Simulation summary

1. Cd2Mg2S3Te [R3m]: PET-OMAD-S+D3(BJ) (machine-learned potential) lowest optical phonon frequency at Γ (imaginary shown as negative) 26.40 cm-1, average κ$_{L}$ at 300 K 3.013 W m⁻¹ K⁻¹, κ$_{L}$ (⊥ c, 300 K) 4.055 W m⁻¹ K⁻¹, κ$_{L}$ along the c axis at 300 K 0.928 W m⁻¹ K⁻¹, direction-averaged lattice contribution to the thermal conductivity at 300 K with every element isotopically pure 3.069 W m⁻¹ K⁻¹
2. Ti$_{2}$Rh$_{4}$SiGe [Cmmm, no. 65], under biaxial strain of +1.5% in the (001) plane: HSE06 DOS within ~0.2 eV of E$_{F}$ 0.109 states/eV per atom, strain energy 9.874 meV per atom, half-trace of the in-plane stress tensor (compression negative) 7.543 GPa